Simulation summary

Compound, Space group, Case, Functional, Remark, Work function [eV], experiment
PtCoO2 delafossite, -, "(11-20) surface plane, 8.4 Å slab", GGA-PBEsol, -, 4.74, -
iron sulfarsenide, No. 14, "(001) surface plane, 7.9 Å slab", GGA-PBE, doubtful, 4.60, -
W2AlN, No. 194, "(10-10) surface plane, 4.9 Å slab", r²SCAN, -, 4.53, -
GST-124, -, "neutral Ge vacancy (V(Ge)) in a sheet, 28-atom supercell", LDA, doubtful, 5.46, -
AgBiAsI, No. 156, "(11-20) surface plane, 6.4 Å slab", GGA-PBE, -, 4.75, -
fluorite-type lutetium dihydride, -, "(111) surface plane, 11.6 Å slab", r²SCAN+D3(BJ), -, 2.90, -
NiCu5, No. 12, "(010) surface plane, 7.2 Å slab", GGA-PBE, -, 4.61, -
titanium, No. 225, "(111) surface plane, 4.7 Å slab", GGA-PBE, -, 4.30, Ti (P63/mmc): work function 4.3 eV (approximate value)